Simulation summary

r²SCAN+rVV10 gives Na3Sr2NpS6 (C2/m) a Np-projected spin moment magnitude from a calculation with spin-orbit coupling of 2.18 Bohr magnetons. r²SCAN shifted to the HSE06 gap gives CrVO4-type O4PTl a calculated offset of the absorption onset above the band gap of 1.72 eV, a direct absorption onset at α = 10 μm⁻¹ of 4.76 eV, a direct optical absorption coefficient α at λ = 589 nm of 0.00 per μm and a photovoltaic efficiency limit of a 0.5 μm film from direct optical transitions of 0.3 %. r2SCAN gives AsMg2O7P (Cm) a magnitude of the As quadrupole coupling constant of 145 MHz, a highest nuclear quadrupole resonance frequency of arsenic of 72.7 MHz, an electric field gradient V_zz at P of 5.43 ×10²¹ V/m² and a η of the EFG at P of 0.10. r²SCAN+U gives BiFeO7Y2 (Imma) a Fe-projected spin moment magnitude from a calculation with spin-orbit coupling of 3.98 Bohr magnetons. r2SCAN predicts that Ga3SiY3 (Imm2) has an elastic tensor component C44 of 51.2 GPa, an elastic tensor component C55 of 56.0 GPa and an elastic tensor component C66 of 75.3 GPa. HSE06 predicts that PuCl2F2 (Cmmm) has a calculated minimum direct energy gap of 3.09 eV. r2SCAN predicts that Sr2NiSn6 (P-3m1) has an electric field gradient V_zz at Sr of 0.92 ×10²¹ V/m², a η of the EFG at Sr of 0.00, a magnitude of the Sr quadrupole coupling constant of 6.81 MHz, a highest nuclear quadrupole resonance frequency of strontium of 1.13 MHz, an electric field gradient V_zz at Ni of -0.91 ×10²¹ V/m² and a η of the EFG at Ni of 0.00. HSE06 predicts that Gd2O7Zr2 (C2/m) has a calculated electronic band gap of 5.79 eV. r2SCAN predicts that B4O7Tl2 (P-1) has a VB1–VB2 splitting of 0.04 eV. r2SCAN gives Au3Ba2In6 (P-62m) a free-carrier plasma frequency of 3.45 eV, an RMS Fermi velocity of 5.26 ×10⁵ m/s, a λ × ρ_0 of 24.2 ×10⁻¹⁶ Ω m², a lowest Drude plasma frequency of 3.00 eV, a maximum plasma frequency of 4.22 eV and a resistivity–mean free path product along the best axis of 14.9 ×10⁻¹⁶ Ω m². r²SCAN+rVV10 gives K2S6TeY2 (C2/m) a hole eff. mass (b direction) of 1.1 m₀, a valence-band hole effective mass at an angle of 3° to a of 1.3 m₀ and a m_h at 3° to the (001) plane normal of 14 m₀. r2SCAN gives MgNiRhSc (P4mm) a calculated electronic band gap of 0.00 eV.